Computed values

revPBE run on Cd1 Ge3 Mg2 O6 (Cm) finished: mh* (harmonic average over directions) = 1.836 m_e
SCAN run on Sr2PbZrO6 (Fm-3m), at 2.5 GPa finished: mh* (harmonic average over directions) = 1.282 m_e
PET-OMat-S (machine-learned potential) run on Ga3AlSb4 (R3m), +1% uniaxial strain along [0001] finished: cell volume per atom = 30.3 Å³/atom
MACE-MPA-0 (machine-learned potential) run on Li1 Na1 O6 Ta2 (Cmmm) (remark: without LO-TO splitting) finished: highest-frequency Γ mode without LO–TO splitting = 896 cm-1